Calculated properties

Calculations on cadmium substituting for gallium (6-fold site) in Ga2GeO5 [Pnnm] (1/8 substitution) with r2SCAN yield a cell length a of 8.169 Å, a length of lattice vector b of 8.368 Å, a c lattice constant of 5.916 Å, a ⟨dNN⟩ (dopant site, 6-fold coordination) of 2.201 Å and a volume change per atom of 2.872 %.
With PET-OMAD-S (machine-learned potential), we obtain for Hf3Ag [Pm-3n] a Voigt–Reuss–Hill shear modulus of 43.23 GPa, an isotropic Young's modulus in the Voigt–Reuss–Hill (VRH) scheme of 114.9 GPa, a C11 of 192.8 GPa, a C12 of 71.41 GPa, a C44 of 34.36 GPa and a maximum phonon frequency at Γ (simulation cell) of 188.0 cm⁻¹.
Calculations on Ge substituting for Si (9-fold site) in Sc2ZrNi4Si4 [Immm] (12.5% Ge) with HSE06 yield a N(E) within ~0.4 eV of EF of 0.340 states/eV per atom.
Calculations on vanadium substituting for niobium in InNb2 [I4/mmm] (1/18 substitution) with r2SCAN yield a cell length a of 3.484 Å, a c lattice constant of 9.477 Å, a ⟨dNN⟩ (dopant site, 14-fold coordination) of 3.093 Å and a volume change per atom of -0.829 %.
Calculations on Sr2SbBr [I4_1/amd] with r2SCAN yield a V/N of 37 Å^3/atom.
With r²SCAN+SOC, we obtain for a neutral tin antisite on the palladium site (site 1 of 3) in Sn3Pd4Sr2As [P-4m2] (simulation box of 30 atoms) a N(E) within ~0.4 eV of EF of 0.453 states/eV per atom.
With LDA, we obtain for a (010)-oriented surface of WTaN2 [Cmc2_1] (8.7 Å thick layer) (remark: doubtful: it includes the strain energy of another functional's geometry) a γ_surf of 2.9 J/m².
Calculations on a (001)-oriented surface of Sn6Ru4Ca [I-42m] (9.8 Å thick layer) with HSE06 yield a WF of 4.7 eV.
With r2SCAN, we obtain for Cd3Mg2S5 [R-3m] a formation energy per atom of -1.1 eV per atom.
With HISS, we obtain for a (100)-oriented surface of NiRb2Cl5 [I4mm] (7.0 Å thick layer) an electron affinity (EA) of 5.9 eV.
Calculations on strontium digermanide [R-3m] with HSE06 yield a calculated band gap of 0.0 eV.
Calculations on iodine substituting for selenium (site 4 of 4) in 4M-yttrium fluoroselenide (1/16 substitution) with MS0 (remark: doubtful: it includes the strain energy of another functional's geometry) yield a substitutional energy of 2.1 eV.
With HSE12s+SOC, we obtain for a (11-20)-oriented surface of CaAl2Si2-type Mg2BaAs2 (13.4 Å thick layer) an electron affinity (EA) of 2.5 eV.
With Stillinger-Weber (force field), we obtain for CdZnTe2 [I-42d] a C44 of 25.07 GPa, a ν (Hill average) of 0.314, a polycrystalline P-wave velocity of 3.598 km/s, an aggregate shear-wave velocity VS of 1.874 km/s and a θD from elastic constants of 198.6 K.
With HSE06, we obtain for LaRhGa [P-62m] (remark: doubtful: it includes the strain energy of another functional's geometry) a formation energy per atom of -0.9 eV per atom.
With r²SCAN+D3(BJ), we obtain for a sheet of V2ZrHfSe8 [C2/m] (1-layer slab) a formation energy per atom of -1.1 eV per atom.
Calculations on a neutral Ni vacancy in Co5Ni2Al7 [P-1] (28-atom cell) with PBEsol (remark: doubtful: it relaxed to a cell whose proportions differ from the given one's by over 8%) yield a N(E) within ~0.4 eV of EF of 0.489 states/eV per atom, a total spin magnetic moment of the cell of 0.000 μ_B and a highest spin magnetic moment among all atomic sites of 0.000 μ_B.
With optPBE-vdW, we obtain for Al3Li2NiY3 [P-62m] a N(E) within ~0.4 eV of EF of 0.825 states/eV per atom.
Calculations on a sheet of cobalt(II) telluride [P4/nmm] (1-layer slab) with TASK yield a N(E) within ~0.2 eV of EF of 1.175 states/eV per atom.
Calculations on a neutral Mo vacancy (site 4 of 4) in Mo4S7Te [P3m1] (36-atom cell) with rVV10 (remark: doubtful) yield a total spin magnetic moment of the cell of 0.319 μ_B and a highest spin magnetic moment among all atomic sites of 0.077 μ_B.
With HISS, we obtain for Zr2N2Te [P63/mmc] a N(E) within ~0.2 eV of EF of 0.035 states/eV per atom.
Calculations on a (001)-oriented surface of AgPt4 [C2/m] (12.0 Å thick layer) with PBEsol yield a γ_surf of 2.3 J/m².
With r2SCAN, we obtain for AuAg2Pd5 [Cmmm] an average distance from Au to its 12 nearest neighbors of 2.823 Å.
Calculations on a neutral selenium vacancy (site 1 of 3) in BiAg3Se4 [Pmn2_1] (32-atom host supercell, chemical potentials taken from the elemental phases) with PET-OMAD-S (machine-learned potential) (remark: doubtful: the cells may differ in a second way, such as a distortion that only some of them made, so their differences needn't come from the stated change) yield an E_form of 0.2 eV.